| Formula | Space group | Case | Functional | Remark | Substitution energy [eV] |
|---|---|---|---|---|---|
| Sc3Rh | Pnma | Ti substituting for Sc (12-fold site), 1 in 24 | SOGGA | doubtful: it includes the strain energy of another functional's geometry | 0.52 |
| B2 CoFe | Pm-3m | antimony on the iron site, sublattice concentration 1/16 | MACE-MPA-0 (machine-learned potential) | - | 0.76 |
| Ta4CuTe4Se4 | I-4m2 | W substituting for Ta, 1 in 8 | GGA-PBEsol | - | 0.67 |
| barium copper cadmium sulfide (Ba2Cu2Cd2S5) | C2/m | zinc on the copper site, sublattice concentration 1/6 | r²SCAN | - | 0.43 |
| Mg2Sn2P3As | C2 | gold on the magnesium site, sublattice concentration 1/12 | GGA-PBEsol | - | 1.70 |
| hafnium titanium nitride (HfTi5N6) | P4/mmm | carbon on the nitrogen site (site 3 of 4), sublattice concentration 1/24 | HSE | doubtful: it includes the strain energy of another functional's geometry | 1.28 |
| Zn2BiSbO6 | R-3 | fluorine on the oxygen site, sublattice concentration 1/18 | r2SCAN+D3(BJ) | doubtful: it includes the strain energy of another functional's geometry | 0.35 |
| intermetallic WPt3 | P6_3/mmc | molybdenum on the tungsten site, sublattice concentration 1/6 | MS1 | doubtful: it includes the strain energy of another functional's geometry | -0.13 |
| thorium iridium germanide (ThIr2Ge2) | Cmme | arsenic on the germanium site (5-fold site), sublattice concentration 1/12 | r²SCAN | - | 0.00 |
| In6GaAs6Sb | Cm | tellurium on the arsenic site (site 2 of 6), sublattice concentration 1/18 | HSE | doubtful | 0.57 |
| Al3As2Sb | Pmn2_1 | silicon on the aluminum site (next to 4 As), sublattice concentration 1/12 | r2SCAN+D3(BJ) | doubtful | 2.12 |
| 1T-ZrTe2 | P-3m1 | Ru substituting for Zr, 1 in 9 | MACE-MPA-0 (machine-learned potential) | doubtful: it includes the strain energy of another functional's geometry | 2.55 |